Relaxed structures from a DFT study of the gas-phase ligand exchange Ir(acac)(cod) + AlCl3 → Ir(cod)Cl + Al(acac)Cl2; acac: acetylacetonate, cod: 1,5-cyclooctadiene

They can include metastable forms and fragments. Learned potentials proposed many of the starting structures.

The products' complex (1 Al, 13 C, 3 Cl, 19 H, 1 Ir and 2 O atoms, singlet), relaxed in ωB97X-D3(BJ):
39
pbc="F F F"
Ir -1.68 1.074 -0.297
C 3.166 0.845 2.258
H 3.445 1.851 2.606
H 4.046 0.189 2.281
H 2.397 0.464 2.948
C 2.572 0.963 0.883
O 1.505 1.664 0.807
C 3.161 0.323 -0.216
H 4.075 -0.251 -0.069
C 2.575 0.36 -1.49
C 3.179 -0.393 -2.642
H 4.077 -0.954 -2.353
H 2.425 -1.081 -3.053
H 3.43 0.327 -3.436
O 1.499 0.995 -1.756
C -2.603 0.362 1.448
H -2.896 1.225 2.059
C -1.232 0.004 1.473
H -0.572 0.642 2.069
C -0.727 -1.411 1.223
H 0.15 -1.597 1.862
H -1.49 -2.137 1.539
C -0.342 -1.619 -0.25
H 0.715 -1.345 -0.388
H -0.428 -2.683 -0.537
C -1.16 -0.758 -1.191
H -0.665 -0.535 -2.143
C -2.572 -0.633 -1.163
H -3.054 -0.331 -2.101
C -3.457 -1.398 -0.181
H -2.985 -2.361 0.066
H -4.408 -1.649 -0.673
C -3.739 -0.58 1.093
H -3.972 -1.244 1.945
H -4.637 0.038 0.932
Al 0.657 2.27 -0.716
Cl -1.119 2.194 -2.303
Cl 1.718 4.043 -1.23
Cl -1.051 3.128 0.698

An intermediate (1 Al, 13 C, 3 Cl, 19 H, 1 Ir and 2 O atoms, singlet), relaxed in ωB97X-D3(BJ):
39
pbc="F F F"
Ir 0.859 0.737 -0.321
C -2.38 1.378 1.036
H -2.011 0.834 1.92
H -1.714 2.234 0.858
H -3.398 1.727 1.251
C -2.368 0.464 -0.151
O -1.226 0.369 -0.8
C -3.479 -0.25 -0.529
H -4.401 -0.121 0.037
C -3.435 -1.229 -1.571
C -4.623 -2.109 -1.831
H -5.136 -1.715 -2.724
H -4.281 -3.125 -2.069
H -5.33 -2.124 -0.991
O -2.43 -1.392 -2.305
C 0.919 -0.816 1.059
H -0.044 -1.345 1.033
C 0.95 0.423 1.762
H 0.018 0.739 2.242
C 2.209 0.989 2.413
H 1.933 1.511 3.341
H 2.872 0.167 2.719
C 2.932 1.963 1.468
H 4.01 2.023 1.703
H 2.526 2.976 1.611
C 2.725 1.594 0.011
H 2.859 2.425 -0.692
C 2.883 0.282 -0.517
H 3.077 0.207 -1.593
C 3.33 -0.923 0.303
H 3.975 -0.593 1.131
H 3.953 -1.573 -0.328
C 2.117 -1.715 0.819
H 1.82 -2.452 0.058
H 2.369 -2.281 1.733
Al -1.019 -0.148 -2.6
Cl 0.451 -1.66 -2.914
Cl 0.642 1.623 -2.499
Cl -2.152 0.905 -4.071

An intermediate (1 Al, 13 C, 3 Cl, 19 H, 1 Ir and 2 O atoms, singlet), relaxed in ωB97X-D3(BJ):
39
pbc="F F F"
Ir 0.152 -0.627 0.394
C -3.984 0.672 1.119
H -4.229 1.744 1.082
H -4.804 0.129 0.622
H -3.899 0.337 2.16
C -2.699 0.406 0.378
O -1.827 -0.259 0.974
C -2.589 0.938 -0.961
H -3.337 1.676 -1.253
C -1.735 0.5 -1.932
C -1.767 1.026 -3.334
H -0.761 1.379 -3.607
H -2.027 0.201 -4.017
H -2.494 1.839 -3.455
O -0.822 -0.441 -1.721
C 0.725 -0.193 2.304
H -0.13 -0.291 2.987
C 0.74 1.01 1.486
H -0.09 1.711 1.649
C 2.04 1.668 1.02
H 1.909 2.761 0.982
H 2.837 1.489 1.758
C 2.439 1.146 -0.368
H 3.531 1.21 -0.532
H 1.973 1.778 -1.14
C 1.956 -0.275 -0.603
H 1.825 -0.543 -1.658
C 2.14 -1.351 0.3
H 2.114 -2.355 -0.137
C 2.915 -1.223 1.608
H 3.685 -0.443 1.503
H 3.46 -2.16 1.796
C 1.972 -0.915 2.781
H 1.646 -1.861 3.243
H 2.488 -0.342 3.573
Al -0.841 -2.168 -2.22
Cl -0.638 -3.044 -0.255
Cl -2.719 -2.56 -3.105
Cl 0.845 -2.569 -3.418
